Calculated properties

compound & symmetry & system & functional & typical N–N nearest-neighbor distance [Å] & typical nearest-neighbor distance from N to Si [Å] & typical nearest-neighbor distance from N to Mo [Å] & typical Si–Si nearest-neighbor distance [Å] & typical nearest-neighbor distance from Si to Mo [Å] & typical Mo–Mo nearest-neighbor distance [Å] \\
\hline
Mo3Si & Pm-3n & randomly placed interstitial N atoms, 6.2 per 100 lattice sites & PBEsol & 4.01 & 1.71 & 2.01 & 4.06 & 2.64 & 2.44 \\